We ran scalar-relativistic r2SCAN on a free pair of neutral phosphorus and scandium atoms (lowest electronic state found, classical scattering, repulsive part of the potential, vs. center-of-mass energy) (remark: not checked against measurements) and found that its transport cross section at 100 eV is 3.25 Å², its transport cross section at 300 eV is 1.90 Å², its transport cross section at 1000 eV is 0.839 Å² and its transport cross section at 3000 eV is 0.369 Å².